| compound | symmetry | system | theory | remark | result |
|---|---|---|---|---|---|
| ZnCaSr4 | P4/mmm | - | WC | - | density of states within about 0.2 eV of the Fermi energy 1.183 states/eV per atom |
| Mo2Nb2CN3 | P3m1 | - | BLYP | - | density of states within about 0.2 eV of the Fermi energy 0.424 states/eV per atom |
| NiVGe | P-6m2 | applied [0001]–[1-100] shear of +3% | MS1 | - | density of states within about 0.2 eV of the Fermi energy 0.994 states/eV per atom; average band velocity magnitude at E_F 1.947 10⁵ m/s |
| Ni3Cu5 | P4mm | +2% uniaxial strain along [110], other dimensions held | v2-sregTM | - | density of states within about 0.2 eV of the Fermi energy 0.909 states/eV per atom |
| trichromium dicarbide (Cr3C2) | P4/mbm | - | TM | doubtful: the cell's symmetry or starting geometry may have kept it from a lower structure | density of states within about 0.2 eV of the Fermi energy 0.870 states/eV per atom |
| Al2Ni3PdZr2 | P3m1 | - | DFT-HSE06 | doubtful: the average over energy may be far from the value at the Fermi level itself, and can even change the other way | density of states within about 0.2 eV of the Fermi energy 0.490 states/eV per atom |
| Ni2AgCo7 | P3m1 | - | DFT-PBEsol | - | density of states within about 0.2 eV of the Fermi energy 0.864 states/eV per atom; spin polarization P close to the Fermi level -63.33 %; maximum spin magnetic moment on a single atom 1.670 μB |
| silver difluoride (AgF2) | Cmce | - | DFT-r2SCAN | doubtful: a missing or small moment may come from starting with too little spin, or none | density of states within about 0.2 eV of the Fermi energy 0.547 states/eV per atom |
| Ga2SeTe2 | R3m | - | rev-vdW-DF2 | - | density of states within about 0.2 eV of the Fermi energy 0.408 states/eV per atom |
| Ni3Sb4 | C2/m | under an applied pressure of 7.5 GPa | DFT-PBEsol | - | density of states within about 0.2 eV of the Fermi energy 0.461 states/eV per atom |
| LuMg4La3 | P4/mmm | - | DFT-PBEsol | - | density of states within about 0.2 eV of the Fermi energy 0.976 states/eV per atom |
| NbCr4Al3 | P4/mmm | - | DFT-PBEsol | - | density of states within about 0.2 eV of the Fermi energy 0.673 states/eV per atom; spin polarization P close to the Fermi level -2.53 %; maximum spin magnetic moment on a single atom 2.502 μB; local orbital moment on the most magnetic species -0.011 μB; Hill shear modulus 90.59 GPa; E_VRH 224.8 GPa |
| SnFe7 | I4/mmm | - | DFT-PBEsol | - | density of states within about 0.2 eV of the Fermi energy 0.860 states/eV per atom; spin polarization P close to the Fermi level -9.51 %; maximum spin magnetic moment on a single atom 2.443 μB |
| L12 PdCu3 | Pm-3m | -0.75% uniaxial strain along [110] | WC | doubtful: the k-mesh, or the interpolation on it, may be too coarse | density of states within about 0.2 eV of the Fermi energy 0.370 states/eV per atom; average band velocity magnitude at E_F 7.018 10⁵ m/s |
| Nb5WCo4 | P4/mmm | +1.5% uniaxial strain along [001], other dimensions held | r2SCAN+SOC | - | density of states within about 0.2 eV of the Fermi energy 1.117 states/eV per atom |
| BiTiPb2Se6 | R-3 | (0001) biaxial strain, ε = -1% | DFT-PBEsol | - | density of states within about 0.2 eV of the Fermi energy 0.488 states/eV per atom; strain-induced change in total energy 0.662 meV per atom; average in-plane stress (tensile positive) -0.385 GPa |